First-principles data

compound & space group & case & theory & result \\
\hline
Hf2PtNiSi2 & R3m & (11-20) surface, 8.3 Å film & DFT (r2SCAN) & surface energy 2.3 J/m² \\
GaAlAsSb & Pmm2 & - & DFT (r2SCAN) & lattice constant a 3.796 Å; lattice constant b 5.341 Å; lattice constant c 12.87 Å \\